Simulation summary

formula & symmetry & system & method & remark & result \\
\hline
trigonal As4 Ga1 In3(11-20) slab & P3m1, trigonal & film thickness 6.3 Å & PET-OMat-S+D3(BJ) (machine-learned potential) & - & surface formation energy 0.62 J m-2 \\
trigonal Hf3 S4 Se2 & P31m, trigonal & ultrathin sheet, 2 layers thick & rev-vdW-DF2 & doubtful & electron affinity (EA) 5.31 eV \\
Ba3SiO & Imma & Ge substituting for Si, 1 in 6 & GAM & - & calculated highest occupied to lowest unoccupied eigenvalue gap 0.048 eV \\
triclinic As1 Bi1 Sr2 Zn1 & P-1, triclinic & cesium replacing strontium (3-fold site), 1 of 12 replaced & DFT (r2SCAN) & - & lattice parameter a 4.507 Å; b-axis lattice constant 7.729 Å; lattice constant c 9.834 Å; average bond length at the dopant site (3 nearest neighbors) 3.416 Å; volume change per atom 2.443 % \\
tetragonal Bi9 Ca1 La2 & P4/mmm, tetragonal & neutral interstitial hydrogen atom, 24-atom host supercell & hybrid DFT (HSE06) & - & average DOS within approximately ±0.4 eV of the Fermi level 0.454 states/eV per atom \\
Ag2 Pd5 Sc1 & - & (100) slab, ~8 Å slab cut parallel to the {110} planes of the tetragonal parent structure & hybrid DFT (HSE06) & - & calculated band gap 0.00 eV \\
monoclinic Ge4 Hf2 Mo3 & P2$_{1}$/c, monoclinic & - & vdW-DF2 & - & calculated band gap 0.00 eV \\
monoclinic Mo2 S2 Se1 Te1 & Pm, monoclinic & - & rVV10 & - & volume per atom 21.3 Å3/atom \\
hexagonal Au1 C2 Ga1 Ti4 & P-6m2, hexagonal & neutral carbon vacancy, supercell size: 32 atoms, reference: pure elements & DFT (r2SCAN) & - & formation energy E$_{f}$ 3.14 eV \\
monoclinic In4 Ni3 Pd1 Sr4 & Pm, monoclinic & - & SevenNet-l3i5 (machine-learned potential) & - & E$_{mix}$ (ref. SrPdIn and SrNiIn, both Pnma) -3.704 meV atom⁻¹ \\
MnHgC4N4Se4 & P1 & - & hybrid DFT (HSE06) & doubtful: it relaxed to a cell whose proportions differ from the given one's by over 8% & calculated largest E$_{g}$ near the Fermi energy 3.403 eV; calculated highest occupied to lowest unoccupied eigenvalue gap 3.403 eV; maximum site-projected spin moment 4.259 μB \\
zircon-type ScVO$_{4}$ & I4$_{1}$/amd, tetragonal & gallium replacing vanadium, 1 of 8 replaced & vdW-DF & - & net spin magnetization integrated over the cell 2 μB; maximum site-projected spin moment 0.338 μB \\
PtAu4Ag & Cmc21 & (010) surface, 14.8 Å film & DFT (PBEsol) & doubtful: this method may have relaxed the cell to another structure than the given one & E$_{vac}$ − E$_{F}$ 5.09 eV \\
tetragonal Ni2 P2 Yb1(1 0 0) slab & I4/mmm, tetragonal & film thickness 9.6 Å & r2SCAN+rVV10 & - & average DOS within approximately ±0.2 eV of the Fermi level 1.209 states/eV per atom \\
rhombohedral Ga4 Pt1 Ru3(10-10) slab & R-3m, rhombohedral & film thickness 6.1 Å & r2SCAN+D3(BJ) & - & average DOS within approximately ±0.2 eV of the Fermi level 0.717 states/eV per atom \\
Ga7P3As3Sb & Cm & neutral Ga vacancy (site 6 of 7), 42-atom cell & DFT (PBEsol) & doubtful: it relaxed to a cell whose proportions differ from the given one's by over 8% & net spin magnetization integrated over the cell 0.242 μB; maximum site-projected spin moment 0.043 μB \\